Calculated properties

MACE-MPA-0 (machine-learned potential) predicts that NbTaNa2O6 (P4mm, #99) has a formation enthalpy of -2.68 eV atom⁻¹.
PET-MAD-S 1.6 (machine-learned potential) gives WN (P63mc, #186) a formation enthalpy of -0.16 eV atom⁻¹. Experiment gives WN (δ, WC-type, P-6m2) a formation enthalpy of -0.127 eV/atom (298 K).
PBE gives SnSiO4 (P-421m) a formation enthalpy of -1.99 eV atom⁻¹.
revPBE gives NbLiO3 (C2/m, #12) a formation enthalpy of -2.48 eV atom⁻¹. Measurements on NbLiO3 (R3c) find a formation enthalpy of -1338 kJ/mol.
MACE-MPA-0 (machine-learned potential) predicts that In2Sc2YN5 (C2/m, #12) has a formation enthalpy of -1.00 eV atom⁻¹.
PET-OMAD-S (machine-learned potential) predicts that a sheet of Bi4Sb2Te7S2 has a formation enthalpy of -0.19 eV atom⁻¹.
PET-OMat-S (machine-learned potential) predicts that KBiS2 (R-3m) has a formation enthalpy of -0.80 eV atom⁻¹.
PBE predicts that MoZrLi2O6 (R3, #146) has a formation enthalpy of -2.48 eV atom⁻¹.